At the r2SCAN with half a core hole level, an O atom (neighbours Ga at 1.87 Å (which has 4 O), Ga at 1.92 Å (5 O), In at 2.09 Å (5 O); 2.91 Å from the defect) at an O vacancy (charge 0; the missing O was bonded to 2 In and 1 Ga; nearest metals In at 1.4 Å, Ga at 1.7 Å, In at 2.2 Å, Ga at 3.7 Å and Ga at 3.7 Å) in amorphous InGaZnO4 (1 eV broadening, energy scale calibrated to ZnO's measured peak) (remark: such values missed their lab check; a learned potential made the glass) shows an oxygen K-edge XAS onset (0.25 Mb cross-section threshold) of 531.27 eV, a center of mass of the O K-edge XAS spectrum between 528 and 548 eV of 538.78 eV, an energy of the 1st of 4 peaks in the oxygen K-edge X-ray absorption spectrum of 531.8 eV, an E_peak (O K-edge XAS, 2nd of 4 peaks) of 535.6 eV, a hν at O K-edge XAS peak 3 of 4 of 537.8 eV and a position of the 4th of 4 absorption peaks at the O K edge of 541.5 eV.